At the r2SCAN meta-GGA level, tungsten replacing silicon at the Frank partial dislocation bordering an inserted extra plane in Si (space group Fd-3m, cubic) (Burgers vector 1/3⟨111⟩, line along ⟨110⟩, fault plane (111), core structure: 5/7 ring, with every atom fourfold, one defect per 15.4 Å of line) shows a nearest-neighbor distance of W in bulk, q = 0 of 2.44 Å, a Löwdin charge of W in the bulk, charge state 0 of 0.45 e, a local magnetic moment of W in the bulk host, charge state 0 (Hirshfeld partitioning) of 1.46 μ_B and a relaxation volume Ω<sub>rel</sub> in the bulk for charge state 0 of 6.2 Å3.
According to harmonic transition-state theory on rev-vdW-DF2, the surface reaction SiH<sub>4</sub>* → SiH<sub>3</sub>* + H* over NiSi(111) (Ni/Si termination) at a Me-amd coverage of 1.9 per nm² (1.54 nm² cell, Me-amd: N,N'-dimethylacetamidinate) (remark: this method missed its lab check on clean surfaces' barriers; an adsorbed state may be short-lived; the search may have missed a lower arrangement of the layer) has a log10 of the rate constant of the forward reaction in s⁻¹ at 200 °C of 7.8, a log10 of the rate constant of the forward reaction in s⁻¹ at 300 °C of 8.3 and a log10 of the rate constant of the forward reaction in s⁻¹ at 400 °C of 8.6.